ScNpO4 in Cmmm, #65
functional: r2SCAN shifted to the HSE06 gap
n (E ∥ a, λ = 589 nm): 2.23
RI at 589 nm (along b): 2.02
c-axis refractive index at 589 nm: 2.47